With r²SCAN-D4//ωB97X-D3(BJ), we obtain for the EI fragmentation Ru(C₄H₆)(CO)₂ + e⁻ → [CO]⁺ + Ru(C₄H₆)(CO) + 2e⁻ (gas phase) (ligand: butadiene) (remark: not checked against measurements) a 0 K thermochemical threshold energy of 16.00 eV.